First-principles data

1. ZnCr2Te4 (zinc chromium telluride) (space group Fd-3m), neutral missing Te atom (V(Te)), 28-atom host supercell: PBEsol density of states N(E) averaged over approximately EF ± 0.4 eV 0.296 states/eV per atom, spin polarization near the Fermi level 56.05 %, net spin magnetization integrated over the cell 25.41 μ_B, max. atomic spin moment ms 3.313 μ_B
2. Ti4MoSi3 (titanium molybdenum silicide) (space group Cmmm), neutral missing Ti atom (V(Ti)), 32-atom host supercell: r²SCAN density of states N(E) averaged over approximately EF ± 0.4 eV 0.679 states/eV per atom
3. Sr2MgIn2 intermetallic (space group P4/mbm), Sn replacing In (Sn(In)), 1 out of 12: SOGGA density of states N(E) averaged over approximately EF ± 0.4 eV 0.827 states/eV per atom
4. Pt2NiZn intermetallic (space group P4/mmm), neutral interstitial H atom (H(i)), 32-atom host supercell: MS1 density of states N(E) averaged over approximately EF ± 0.4 eV 0.537 states/eV per atom, spin polarization near the Fermi level -34.07 %, net spin magnetization integrated over the cell 10.13 μ_B, max. atomic spin moment ms 0.996 μ_B
5. La2Ir4GaSi3 (space group P-4m2), neutral Ga-on-Si antisite (5-fold site), 30-atom cell: r2SCAN+SOC density of states N(E) averaged over approximately EF ± 0.4 eV 0.502 states/eV per atom
6. Ag5Sn intermetallic (space group R32): r2SCAN+SOC density of states N(E) averaged over approximately EF ± 0.4 eV 0.270 states/eV per atom
7. Mg3HfNi4 intermetallic (space group P4/mmm): LDA density of states N(E) averaged over approximately EF ± 0.4 eV 0.601 states/eV per atom
8. Hf4AlC2Te (space group P-6m2), neutral Hf-on-Al antisite, 32-atom cell: revTPSS density of states N(E) averaged over approximately EF ± 0.4 eV 0.396 states/eV per atom
9. YAuIn intermetallic (space group P31m), neutral missing Y atom (V(Y)), 27-atom host supercell: HSE06 density of states N(E) averaged over approximately EF ± 0.4 eV 0.396 states/eV per atom
10. ScIr2Ga4 intermetallic (space group R-3m): r²SCAN density of states N(E) averaged over approximately EF ± 0.4 eV 0.424 states/eV per atom
11. VMoPtNi intermetallic (space group Pmmm), Ti replacing vanadium (Ti(V)), 1 out of 8: r²SCAN density of states N(E) averaged over approximately EF ± 0.4 eV 0.808 states/eV per atom
12. Mg3Ir2CuIn3 intermetallic (space group P-62m), Li replacing Mg (Li(Mg)), 1 out of 9: PBEsol density of states N(E) averaged over approximately EF ± 0.4 eV 0.396 states/eV per atom